At the r2SCAN ΔSCF on r2SCAN+rVV10 geometries level, a Si atom (in Cl4Si2; bonded to Cl and Si, and to 2 O of the surface) of the adsorbed product of the step O-H* + O-Si(SiCl3)Cl2* → (O)2Si(SiCl3)Cl* + HCl (earlier: Si2Cl6 binds at O-H and loses Cl as HCl; SiCl3 = trichlorosilyl) on a-InGaZnO4 functionalized with OH at 6.9 groups/nm² (adsorbed at an areal density of 0.86/nm²) (remark: its lab check passed, but had no case like this; one small patch, and a learned potential made the glass; the surface is metastable, as it has a lower form; the product may have lower forms) shows an EB(Si 2p3/2) (adsorbate-free surface E_vac = 0, calibrated to one experimental line) of 106.68 eV.